crystal & space group & case & method & DOS near E$_F$ (about ±0.2 eV) [states/eV per atom] \\
\hline
IrPd$_2$NiGe$_2$ & P$\bar{4}$m2 & under uniaxial strain of +0.8% in the [001] direction & DFT-LDA & 0.391 \\